Computed values

Cs₂YbBrCl₃ in Immm, No. 71 / r2SCAN / mean electron mass 0.42 electron masses
CdPSe₂S in C2/m, No. 12 / TM / mean electron mass 0.24 electron masses
Na4InBr5 in I4/m / HSE06 / mean electron mass 0.43 electron masses
ZnGe₂O₅ in C2/c, No. 15 / PBEsol / mean electron mass 0.26 electron masses
Al₃GaTeSeS₂ in Cm, No. 8 / r2SCAN+D3(BJ) (remark: doubtful) / mean electron mass 0.48 electron masses
Li2CuTaTe4 in P-42m / r2SCAN (remark: doubtful) / mean electron mass 0.88 electron masses
Ag₃Zn₆Ga₂BO₁₂ in I222, No. 23 / GAM / mean electron mass 0.22 electron masses
PbRuO₃ in P2₁/m, No. 11 / SCAN+rVV10 / mean electron mass 2.87 electron masses
MgPb₄S₄Se in C2/m, No. 12 / PBEsol / mean electron mass 0.21 electron masses
LaGaTeS in Pm, No. 6 / EV93 (remark: doubtful) / mean electron mass 3.41 electron masses
Ra₂Mg₂SbPH₂ in Pm, No. 6 / SOGGA / mean electron mass 0.31 electron masses
CoTeBr in C2/m / r2SCAN+rVV10 (remark: doubtful) / mean electron mass 0.59 electron masses
Cs2K2TeSe in Imma / PBEsol / mean electron mass 0.25 electron masses
Be2ZnCdSTe3 in C2 / HLE16 / mean electron mass 0.24 electron masses
BeHgS₂ in Pmn2₁, No. 31 / vdW-DF3-opt1 / mean electron mass 0.20 electron masses
Hf₃S₄Se₂ in P31m, No. 157 / r2SCAN+D3(BJ) / mean electron mass 0.58 electron masses
MgCd₂Zn₂Se₅ in R3m, No. 160 / PBEsol / mean electron mass 0.09 electron masses
Sb₂Ga₂O₄SeS in I4mm, No. 107 / HSE06 / mean electron mass 0.32 electron masses
Ca₃V₂O₈ in C2/m, No. 12 / r2SCAN / mean electron mass 2.12 electron masses
SiGeS4 in I41/a / r2SCAN+D3(BJ) / mean electron mass 0.39 electron masses
YClBr2 in C2/m / optB88-vdW (remark: doubtful) / mean electron mass 1.04 electron masses
CaTlBr₃ in P2₁/m, No. 11, 2D form, 2 layers / LDA / mean electron mass 0.73 electron masses
NbVO5 in P21/m / rev-vdW-DF2 (remark: doubtful) / mean electron mass 1.15 electron masses
LaTaN₂O in Fmmm, No. 69 / HSE06 (remark: doubtful) / mean electron mass 0.37 electron masses
Cd₂SnBr₆ in C2/m, No. 12 / rVV10 / mean electron mass 0.49 electron masses
CsK₂Li₃Se₃O₁₂ in Imm2, No. 44 / r2SCAN+D3(BJ)-ATM / mean electron mass 0.62 electron masses
Ce₂SO₃ in Pn3̄m, No. 224 / mTASK (remark: doubtful) / mean electron mass 3.60 electron masses
K3NbO2S2 in Fmm2 / r2SCAN / mean electron mass 1.29 electron masses
LiO2Cl in P42/ncm, sheet, 1 layer / rev-vdW-DF2 / mean electron mass 1.52 electron masses
NiO₂ in R3̄m, No. 166, 2D form, 3 layers / TASK / mean electron mass 0.97 electron masses
K₅AuCl₄ in C2/m, No. 12 / HSE12s+SOC / mean electron mass 0.85 electron masses
gamma-CsPbI₃ / PBEsol / mean electron mass 0.51 electron masses